First-principles data

Within RPBE on r2SCAN+rVV10 geometries, the TiN/o-Hf0.5Zr0.5O2/TiN stack in short circuit ((001)-oriented Pca2_1 film, Ti-terminated (111) electrodes) (8 cation planes thick, ordered alloy, rock-salt TiN strained to fit the film, abrupt single-domain model, polarization counted from cubic fluorite, with Sc in place of all the outermost cations and 1/2 O removed for each outermost cation at its top interface, at the top electrode) (remark: the same calculation in r2SCAN+rVV10 missed its lab check; electrons in the film probably pin an interface's barrier; includes any change in the interface's bonding) is found to have a Δφ_Bn on switching P from pointing toward the electrode to pointing away from it of 1.49 eV.